At the r2SCAN + spin-orbit coupling + Boltzmann transport with a constant relaxation time level, I3 La3 Ru1 (#11) (DFT-r2SCAN optimised structure, b0 < a0 < c0) (remark: the same calculation in r2SCAN missed its lab check on Hall coefficients for a constant mean free path; without dispersion, so weakly bound layers or chains may lie too far apart; its Fermi surface is small, so slight doping could change this greatly; it has a gap, or nearly one, in some functional, so may be no metal; so anisotropic that a polycrystal's value can lie far from the mean) shows an orientation-averaged normal Hall coefficient at 295 K (low field, negative for n-type conduction) of 324 ×10⁻¹⁰ m³/C. At the r2SCAN + spin-orbit coupling + Boltzmann transport with a constant mean free path level, La3 Sn5 (#63) (DFT-r2SCAN optimised structure, b0 < a0 < c0) (remark: the same calculation in r2SCAN missed its lab check) shows an ordinary low-field Hall coefficient RH for B ∥ a at 295 K (negative for electrons) of -7.34 ×10⁻¹⁰ m³/C, an ordinary Hall effect (OHE) coefficient in a weak b-axis magnetic field at 295 K (negative for electrons) of -8.12 ×10⁻¹⁰ m³/C, an ordinary Hall coefficient R0 in the low-field limit (T = 295 K, H ∥ c, negative for electrons) of -2.52 ×10⁻¹⁰ m³/C and an orientation-averaged normal Hall coefficient at 295 K (low field, negative for n-type conduction) of -5.99 ×10⁻¹⁰ m³/C. At the HSE06 + Boltzmann transport with a constant relaxation time level, ZrGeTe (P4/nmm) (r2SCAN structure) (remark: the same calculation in r2SCAN missed its lab check on Hall coefficients for a constant mean free path; so anisotropic that a polycrystal's value can lie far from the mean) shows an ordinary low-field Hall coefficient RH for B ∥ a at 295 K (negative for electrons) of -7.98 ×10⁻¹⁰ m³/C, an ordinary Hall coefficient R0 in the low-field limit (T = 295 K, H ∥ c, negative for electrons) of 2.08 ×10⁻¹⁰ m³/C and an orientation-averaged normal Hall coefficient at 295 K (low field, negative for n-type conduction) of -4.63 ×10⁻¹⁰ m³/C. At the r2SCAN + spin-orbit coupling + Boltzmann transport with a constant relaxation time level, rock-salt hafnium carbide (#225) (cell and coordinates from the r²SCAN meta-GGA) (remark: the same calculation in r2SCAN missed its lab check on Hall coefficients for a constant mean free path; the mean Hall coefficient's sign depends on the scattering that is assumed) shows an ordinary Hall coefficient R0 in the weak-field limit at 295 K (negative for electron-like carriers) of -0.497 ×10⁻¹⁰ m³/C. At the r2SCAN + spin-orbit coupling + Boltzmann transport with a constant relaxation time level, La4As3 (I-43d) (r2SCAN structure) (remark: the same calculation in r2SCAN missed its lab check on Hall coefficients for a constant mean free path; without dispersion, so weakly bound layers or chains may lie too far apart; the mean Hall coefficient's sign depends on the scattering that is assumed) shows an ordinary Hall coefficient R0 in the weak-field limit at 295 K (negative for electron-like carriers) of 2.81 ×10⁻¹⁰ m³/C. According to PBEsol + Boltzmann transport with a constant mean free path, Ir3 Mg1 Si7 (#167) (cell and coordinates from the r²SCAN meta-GGA) (remark: the same calculation in r2SCAN missed its lab check) has an ordinary low-field Hall coefficient RH for B ∥ a at 295 K (negative for electrons) of 6.58 ×10⁻¹⁰ m³/C, an ordinary Hall coefficient R0 in the low-field limit (T = 295 K, H ∥ c, negative for electrons) of 9.21 ×10⁻¹⁰ m³/C and an orientation-averaged normal Hall coefficient at 295 K (low field, negative for n-type conduction) of 7.46 ×10⁻¹⁰ m³/C. According to PBEsol + Boltzmann transport with electron-phonon scattering, Ba1 Bi3 (#221) (remark: the same calculation in r2SCAN missed its lab check on Hall coefficients for a constant mean free path; without dispersion, so weakly bound layers or chains may lie too far apart; the lattice has imaginary phonons at 295 K in one or more functionals) has an ordinary Hall coefficient R0 in the weak-field limit at 295 K (negative for electron-like carriers) of 2.53 ×10⁻¹⁰ m³/C and a phonon-limited μH(295 K) of 6.4 cm2/V·s. According to r2SCAN + Boltzmann transport with a constant mean free path, Nb2 Se3 (#11) (DFT-r2SCAN optimised structure, b0 < a0 < c0) (remark: this method missed its lab check; a component's sign depends on the scattering that is assumed; the bands' parts of the mean Hall coefficient nearly cancel, so unequal scattering could change even its sign; so anisotropic that a polycrystal's value can lie far from the mean) has an orientation-averaged normal Hall coefficient at 295 K (low field, negative for n-type conduction) of 0.634 ×10⁻¹⁰ m³/C.